Calculated properties

1. SrPtSi [P213], Ca at the Sr position (Ca_{Sr}), 25% Ca substitution: GGA-PBE D(E) averaged from about 0.4 eV below to about 0.4 eV above EF 0.274 states/eV per atom